crystal & symmetry & system & method & remark & result \\
\hline
RaSrBr4 & R-3m & neutral Br vacancy (4-fold site), 24-atom cell & DFT (PBEsol) & - & M$_{tot}$ per cell 0.999 μ_B; highest spin moment of any atom 0.028 μ_B \\
Ba$_2$SnBi$_2$ & P4/mbm, tetragonal & neutral H interstitial defect ($\mathrm{H_{i}}$), 30-atom cell, μ$_i$ = μ$_i$(pure element) & DFT (r2SCAN) & doubtful & ΔE$_f$ 0.34 eV \\
NiPS (0 0 1) surface & P2$_1$/c, monoclinic & 10.9 Å thick film & DFT (r2SCAN) & - & surface formation energy 0.43 J/m2 \\
Ti$_6$CoCu (1 0 0) surface & I4/mmm, tetragonal & 8.4 Å thick film & r²SCAN+rVV10 & - & electronic density of states near the Fermi level (within about 0.2 eV) 1.187 states/eV per atom \\
Mn$_2$Pd$_6$Ag (1 0 0) surface & C2/m, monoclinic & 12.3 Å thick film & DFT (r2SCAN) & not the ground state & total magnetic moment per atom 1.09 μB per atom \\
Zr2NiS4 & Cm & (010) surface, 5.5 Å film & r²SCAN+rVV10 & - & electron affinity (EA) 4.43 eV \\
BaAg$_2$ (11$\bar{2}$0) surface & P6/mmm, hexagonal & 9.6 Å thick film & hybrid DFT (HSE06) & doubtful & electronic density of states near the Fermi level (within about 0.2 eV) 0.420 states/eV per atom \\
K$_3$Au$_3$As$_2$ & R$\bar{3}$m, rhombohedral & substitutional Cd impurity at the Au site (CdAu), 1 in every 12 substituted & DFT (r2SCAN) & - & energy of substitution 0.87 eV \\
YTi$_3$Pd$_{12}$ & P4/mmm, tetragonal & neutral Pd-on-Ti antisite (PdTi) (site 1 of 2), 32-atom simulation cell & DFT (PBEsol) & - & electronic density of states near the Fermi level (within about 0.4 eV) 0.611 states/eV per atom \\
SbGaSe$_2$Te & - & substitutional As impurity at the Se site (AsSe) (2-fold site) in a sheet, 1 in every 8 substituted & DFT (PBEsol) & doubtful: the cells may differ in a second way, such as a distortion that only some of them made, so their differences needn't come from the stated change & unit-cell parameter a 3.837 Å; b-axis lattice constant 6.703 Å; separation of the outermost nuclei along the surface normal 8.430 Å; ΔA$_{atom}$/A$_{atom}$ -5.431 % \\
cubic cesium manganese trichloride & - & substitutional Fe impurity at the Mn site (FeMn), 1 in every 8 substituted & hybrid DFT (HSE06) & doubtful & theoretical max. energy gap near E$_F$ 3.951 eV \\
La$_8$As$_4$PSe$_3$ & R$\bar{3}$m, rhombohedral & - & DFT (r2SCAN) & - & unit-cell parameter a 8.698 Å; lattice parameter c 21.27 Å \\
BeCdO$_2$ (1 1 0) surface & I$\bar{4}$2d, tetragonal & 8.2 Å thick film & r²SCAN+rVV10 & doubtful: it includes the strain energy of another functional's geometry & surface formation energy 1.28 J/m2 \\
ZrMn6Ge6 & P6/mmm & Ga substituting for Ge (site 2 of 3), 5.56% Ga & DFT (PBEsol) & - & unit-cell parameter a 5.042 Å; lattice parameter c 8.027 Å; average distance from the impurity site to the 6 nearest atoms 2.506 Å; change in cell volume per atom -0.008 % \\
CaCu$_2$Zn$_3$ & P6/mmm, hexagonal & neutral Zn-on-Cu antisite (ZnCu), 36-atom simulation cell & DFT (r2SCAN) & - & mean radial displacement of the defect's first coordination shell (positive outward) 0.036 Å; maximum host-atom displacement 0.043 Å \\
Zr$_3$SSe$_3$Te$_2$ & P3m1, trigonal & substitutional Sb impurity at the Te site (SbTe) (site 1 of 2), 1 in every 8 substituted & r²SCAN+D3(BJ) & - & unit-cell parameter a 3.811 Å; lattice parameter c 19.09 Å; average distance from the impurity site to the 3 nearest atoms 2.954 Å; change in cell volume per atom -0.449 % \\